At the r²SCAN+U level, monoclinic O6TaTiTl [P21/c, #14] shows a ΔHf of -2.59 eV per atom.
At the HSE06 level, tetragonal BaCuFSe [P4/nmm, #129] shows a ΔHf of -2.23 eV per atom.
At the r2SCAN level, tetragonal As2MoSi4Zr2 [I4/mmm, #139] shows a ΔHf of -0.57 eV per atom.
According to r²SCAN+rVV10, trigonal Ga4GeSiTe4 [P3m1, #156] has a ΔHf of -0.32 eV per atom.
According to r2SCAN, Ni7Cu4Al [Pmmm] has a ΔHf of -0.10 eV per atom.
According to r2SCAN, monoclinic Co2Pt [C2/m, #12] has a ΔHf of -0.04 eV per atom.
According to r²SCAN+rVV10, triclinic Cl2FGa [P-1, #2] has a ΔHf of -1.85 eV per atom.
At the HSE06 level, In3N [Pm-3m] shows a ΔHf of 0.94 eV per atom.
According to r²SCAN+rVV10, tetragonal AuRbSrTe [P4/mmm, #123] has a ΔHf of -1.02 eV per atom.
According to r²SCAN+rVV10, orthorhombic In4MgN4O [Cmc21, #36] has a ΔHf of -0.64 eV per atom.
According to r2SCAN, trigonal CuGa2Si3Th2 [P3m1, #156] has a ΔHf of -0.46 eV per atom.
According to r2SCAN, Ca2Hf2ZrC3O2 [I4/mmm] has a ΔHf of -1.81 eV per atom.
At the r2SCAN level, cubic La2O4Pb [Fd-3m, #227] shows a ΔHf of -2.85 eV per atom.
At the r2SCAN level, monoclinic AgNaO4ScY [P21/m, #11] shows a ΔHf of -2.77 eV per atom.
According to HSE06, LaHfTaO6 [Pmn21] (no spin) has a ΔHf of -3.44 eV per atom.
At the r²SCAN+rVV10 level, monoclinic Ca3Pb8S14Sr3 [Pm, #6] shows a ΔHf of -1.44 eV per atom.